monoclinic EuPdAt₄O₁₂ (space group C2) was studied in r2SCAN, where its saturation magnetisation μ_0M_s equals 0.30 T and its spin polarization at the Fermi level equals 77 %.